Relaxed structures from a DFT study of the gas-phase protolysis Pt(CH3)(cod)(OH) + H2O → Pt(cod)(OH)2 + CH4; cod: 1,5-cyclooctadiene

They can include metastable forms and fragments. Learned potentials proposed many of the starting structures.

A free molecule (9 C, 16 H, 1 O and 1 Pt atoms, singlet), relaxed in ωB97X-D3(BJ):
27
pbc="F F F"
Pt -1.085 -0.041 0.509
C -2.604 1.328 0.558
H -3.552 0.844 0.269
H -2.444 2.188 -0.113
H -2.716 1.712 1.586
C 0.334 1.46 0.096
H -0.109 2.429 0.354
C -0.082 0.875 -1.119
H -0.828 1.431 -1.696
C 0.759 -0.111 -1.925
H 0.555 0.042 -2.996
H 1.826 0.122 -1.792
C 0.47 -1.583 -1.573
H 1.316 -2.225 -1.88
H -0.401 -1.924 -2.154
C 0.148 -1.817 -0.112
H -0.547 -2.634 0.106
C 0.795 -1.245 0.963
H 0.552 -1.639 1.955
C 2.003 -0.332 0.854
H 2.664 -0.52 1.714
H 2.587 -0.601 -0.037
C 1.627 1.162 0.831
H 1.496 1.513 1.866
H 2.452 1.76 0.404
O -2.179 -1.288 1.565
H -3.039 -0.906 1.766

A free molecule (8 C, 14 H, 2 O and 1 Pt atoms, singlet), relaxed in ωB97X-D3(BJ):
25
pbc="F F F"
Pt -1.153 0.108 -0.761
C -0.751 -0.301 1.302
H -1.73 -0.242 1.788
C -0.505 -1.45 0.535
H -1.308 -2.193 0.496
C 0.858 -1.93 0.074
H 0.686 -2.67 -0.723
H 1.366 -2.47 0.894
C 1.749 -0.8 -0.472
H 2.347 -0.346 0.331
H 2.474 -1.223 -1.185
C 0.941 0.283 -1.177
H 1.003 0.31 -2.27
C 0.484 1.451 -0.55
H 0.234 2.292 -1.205
C 0.649 1.789 0.919
H 1.663 2.184 1.105
H -0.049 2.611 1.141
C 0.344 0.604 1.855
H 1.249 0.01 2.046
H 0.024 0.989 2.834
O -2.973 -0.609 -0.567
H -3.494 -0.417 -1.354
O -1.583 1.036 -2.44
H -2.528 0.986 -2.618

The reactants' complex (9 C, 18 H, 2 O and 1 Pt atoms, singlet), relaxed in ωB97X-D3(BJ):
30
pbc="F F F"
Pt -0.413 -0.227 -0.913
C -0.28 -0.424 -2.943
H -0.754 -1.371 -3.253
H 0.755 -0.424 -3.322
H -0.821 0.406 -3.428
C -0.489 -0.758 1.291
H -1.428 -1.318 1.357
C -0.6 0.613 1.226
H -1.616 1.02 1.23
C 0.542 1.585 1.463
H 0.138 2.48 1.959
H 1.259 1.146 2.172
C 1.248 2.011 0.164
H 2.25 2.421 0.385
H 0.677 2.829 -0.302
C 1.36 0.906 -0.867
H 1.555 1.267 -1.883
C 1.669 -0.446 -0.605
H 2.06 -1.026 -1.448
C 2.011 -1 0.775
H 2.741 -1.815 0.656
H 2.523 -0.226 1.364
C 0.783 -1.544 1.529
H 0.592 -2.578 1.202
H 0.991 -1.598 2.613
O -2.348 -0.649 -1.044
H -2.62 -0.769 -1.959
O -3.762 0.043 1.15
H -3.373 -0.224 0.283
H -4.65 -0.33 1.149
